According to PBEsol, WO3 (P4/nmm) (-2% biaxial strain in the (001) plane) has a lowest zone-center optical phonon frequency (negative if imaginary) of -128.6 cm-1.

At the SevenNet-l3i5 (machine-learned potential) level, K4BeP2 (R-3m, No. 166) shows a lowest zone-center optical phonon frequency (negative if imaginary) of 58.37 cm-1.

At the PBE level, an ultrathin sheet of SnSSe (in-plane strain: -0.8%, biaxial) shows a lowest zone-center optical phonon frequency (negative if imaginary) of 127.6 cm-1.

According to PBE, ordered Hf0.5Zr0.5N (P4/mmm, No. 123) (under an applied pressure of 9 GPa) has a lowest zone-center optical phonon frequency (negative if imaginary) of 181.1 cm-1.

According to PBE, ordered Mg0.5Zn0.5Se (R3m, No. 160) has a lowest zone-center optical phonon frequency (negative if imaginary) of 50.91 cm-1.

According to AM05, ordered HgSe0.5Te0.5 (R3m, No. 160) has a lowest zone-center optical phonon frequency (negative if imaginary) of 24.61 cm-1.

According to rigid-ion Morse (force field), BaAl2SnO6 (R32) has a lowest zone-center optical phonon frequency (negative if imaginary) of -174.3 cm-1.

At the GFN1-xTB (tight binding) level, B5P2As2Sb (I-4m2) shows a lowest zone-center optical phonon frequency (negative if imaginary) of 97.23 cm-1.